The reaction N-Si(SiCl3)Cl2* + N2H4 → N-Si(SiCl3)Cl(NHNH2)* + HCl (co-reactant's ligand exchange; following N-H* + Si2Cl6 → N-Si(SiCl3)Cl2* + HCl; the grafted Si is bonded to one NH of the surface; SiCl3 = trichlorosilyl) on β-Si3N4(0001) with 6.0 NH2 and 6.0 NH per nm² (1.50 nm² cell) was studied in transition-state theory on ωB97M-V//r2SCAN+rVV10 (remark: r2SCAN+rVV10 missed its lab check on barriers; a higher saddle may lie on the way; the products lie above the transition state), where its log10 k_ads→TS (k in s⁻¹) at 300 °C equals 6.6 and its log10 k_ads→TS (k in s⁻¹) at 400 °C equals 7.8.

Within transition-state theory on rev-vdW-DF2//r2SCAN+rVV10, the reaction SiH2Br2(g) → SiH2Br* + Br* (dissociative adsorption; the two halves go to the two atoms of one dimer) at whichever two nearby dimer atoms give the lowest path (bare Si and bare Si) on clean Si(001)-(2×1) (2.36 nm² cell) (remark: r2SCAN+rVV10 missed its lab check on barriers) is found to have a log10 k_ads→TS (k in s⁻¹) at 800 °C of 11.4 and a log10 k_ads→TS (k in s⁻¹) at 1000 °C of 11.5.